Calculated properties

AcLuTe3 (Cmcm, No. 63) was studied in DFT (r2SCAN), where its hole effective mass (harmonic mean over directions) equals 0.359 mₑ.
K2MnCl5Br (I4mm, No. 107) was studied in DFT (r2SCAN), where its magnetic moment per atom equals 0.33 μB per atom.